DFT results

benzene adsorbed on Mo(110), with half a layer of O in threefold hollows (2×1), coverage 0.89 × 10¹⁴ cm⁻², molecular state / r2SCAN+rVV10 / shortest nonbonded distance from adsorbate C to surface Mo: 3.24 Å